Calculated properties

RPBE run on lone Ag adatom at a step of W(110) whose edge runs along a close-packed row finished: energy at the lower step edge relative to the terrace = -0.228 eV
r2SCAN+rVV10 run on clean a-InGaZnO4, etch step CH3Cl(g) → CH3 (on 1 O) + Cl (on 2 Zn) (CH3Cl breaking its C-Cl bond), 1.16 nm^2 surface supercell (remark: not checked against measurements; one patch of a glass that a learned potential made) finished: ΔE_ads before reaction (negative if bound) = -1.01 eV, reaction energy with the separated reactants as the zero of energy = -2.35 eV
PBEsol on r2SCAN+rVV10 geometries run on slab model of the tetragonal HfO2 (100) surface (P42/nmc, free-standing, 8 cation layers), hkl for a 3.6 × 3.6 × 5.2 Å cell, ε_biax = +3%, bare (remark: not checked against measurements) finished: bulk energy difference ΔE (equally strained parent crystal minus unstrained monoclinic P21/c) = 186.1 meV per cation
HSE06 ΔSCF on r2SCAN geometries run on amorphous multicomponent oxide with In, Ga and Zn cations in a mole ratio of 1:2:1, metal atom (of those within 4 Å) whose 1s level changes most at an O vacancy (charge +2) (remark: not checked against measurements; a learned potential made the glass; without the cell's charged background, about 0.2 eV higher per unit of positive charge; some sites include a lasting rearrangement of the glass) finished: Ga 2p ⟨ΔEb⟩ over 7 Ga sites (zero at the mean Ga binding energy of the film without defects) = 0.65 eV, minimum Ga 2p core-level binding-energy shift over 7 Ga sites (relative to the Ga mean in the defect-free film) = 0.19 eV, maximum ΔEB(Ga 2p) over 7 Ga-occupied sites, referenced to the mean for Ga in the defect-free film = 1.21 eV, In 3d ⟨ΔEb⟩ over 4 In sites (zero at the mean In binding energy of the film without defects) = 0.20 eV, minimum In 3d core-level binding-energy shift over 4 In sites (relative to the In mean in the defect-free film) = -0.15 eV, maximum ΔEB(In 3d) over 4 In-occupied sites, referenced to the mean for In in the defect-free film = 0.84 eV
BEEF-vdW on rescaled rev-vdW-DF2 geometries run on substitutional Al at a top-layer Ni site of the Ni-terminated δ-Ni2Si(100) surface, cell edges b₀ < a₀ < c₀ (remark: the same calculation in rev-vdW-DF2 missed its lab check on pure metals; the clean slab may be magnetic) finished: energy to replace one nickel atom with aluminum, using solid aluminum and ferromagnetic solid nickel as reservoirs = -0.19 eV
PBE0-D3(BJ)//ωB97X-D3(BJ) run on the gas-phase dissociative electron attachment e⁻ + HNEtMe → CH3NHCHCH3⁻ + H, parent molecule: ethylmethylamine (remark: not checked against measurements) finished: thermodynamic threshold energy at 0 K = 4.22 eV
ωB97X-D3(BJ) run on gas-phase silylation WH2Cp2 + SiH4 → WH(SiH3)Cp2 + H2 finished: 298 K reaction entropy at 1 bar = -23.9 J/(mol K), zero-point energy correction to the reaction enthalpy = -8.7 kJ/mol
RPBE//rev-vdW-DF2 run on RuO2(a) → RuO(a) + O(a) on the Ru(0001) surface with a preadsorbed carbon density of 3.9 atoms/nm², cell cross-section 1.02 nm^2 (remark: this method puts whole depositions too far uphill; the layer rearranges into a higher form than its reference, and a lower one may exist; the search may have missed a lower arrangement of the layer) finished: ΔrE for separately adsorbed species = -0.12 eV
r2SCAN meta-GGA run on amorphous multicomponent oxide with In, Ga and Zn cations in a mole ratio of 3:1:2, O atom (bonded to 2 In and 2 Zn; 3.15 Å from the defect) at interstitial H (charge +1; as a hydroxyl; nearest metals Zn at 2.4 Å, In at 2.7 Å, In at 2.7 Å, In at 2.7 Å and Ga at 3.4 Å) (remark: such values missed their lab check; a learned potential made the glass) finished: ¹⁷O quadrupole coupling C_Q (eQV_zz/h) = -1.47 MHz, ηQ = 0.18
ωB97X-D3(BJ) run on gaseous SnHF, name: fluorohydridotin finished: ZPVE = 0.184 eV
RPBE-D3//r2SCAN+rVV10 run on EtCOOH adsorbed on amorphous Si2N2O with 1.7 NH2, 3.4 OH and 3.4 NH per nm², coverage 0.85 × 10¹⁴ cm⁻², molecular state (remark: not checked against measurements; one small patch, and a learned potential made the glass; the surface is metastable, as it has a lower form) finished: E_ads (negative for stable adsorption) = -0.87 eV
RPBE//r2SCAN+rVV10 run on clean (110) facet of Mo, tricarbonyl(cycloheptatriene)molybdenum adsorbed, simulation cell cross-section 1.12 nm² (remark: not checked against measurements; the adsorbed molecule has a nearly broken bond) finished: adsorption energy of the intact molecule, negative when bound = -2.30 eV
LAK on r2SCAN geometries run on amorphous In-Zn oxide (In:Zn = 1:5), Zn atom (bonded to 5 O; to 4 O without the defect; 3.92 Å from the defect) at interstitial H (charge -1; as H on metal; nearest metals Zn at 1.6 Å, Zn at 1.9 Å, Zn at 2.4 Å, Zn at 2.4 Å and Zn at 2.9 Å) (remark: such values missed their lab check; a learned potential made the glass; usually not the lowest form at this charge) finished: QCC C_Q for Zn-67 = -18.7 MHz
r2SCAN+rVV10 run on otherwise clean AlN(11-20), reaction NH2* → NH* + H* (decomposition of an adsorbed fragment; the group's H moves to a surface N atom that is three or more bonds from its site, and its N atom bonds to a surface Al atom that is two bonds from its site) at two bonded surface atoms (Al-NH2 and N-H), 1.07 nm² cell (remark: its k-points omit Γ, so the gap may be too wide) finished: highest occupied orbital energy E_HOMO of the unreacted slab (vacuum level at zero) = -5.20 eV, vacuum-aligned lowest empty level of the slab before the surface reaction = -2.28 eV
HSE06 on r2SCAN+rVV10 geometries run on polar orthorhombic (Pca21) ZrO2 with B on 12.5% of the cation sites and compensating vacancies on 3.12% of the O sites, stress-free, one quasi-random Zr28B4O62 cell, lowest unconstrained path found for polarization reversal in 32 formula units (remark: the polar phase is strongly distorted; the saddle is unconfirmed) finished: calculated electronic band gap (at the transition state) = 5.29 eV
r2SCAN meta-GGA run on amorphous multicomponent oxide with In, Ga and Zn cations in a mole ratio of 5:1:6, O atom (bonded to 1 Ga and 2 Zn; to 2 In, 1 Ga and 1 Zn without the defect; 2.79 Å from the defect) at an O vacancy (charge +2; the missing O was bonded to 1 In, 1 Ga and 1 Zn; nearest metals Zn at 2.4 Å, Ga at 2.7 Å, In at 2.8 Å, Zn at 3.2 Å and Zn at 3.3 Å) (remark: not checked against measurements; a learned potential made the glass; without the cell's charged background, about 0.2 eV higher per unit of positive charge; with the core hole its sign may differ) finished: initial-state O 1s core-level binding energy shift relative to the O average in the defect-free film = -0.08 eV, O 1s binding energy shift without final-state effects, relative to the same atom in the absence of the defect = -0.20 eV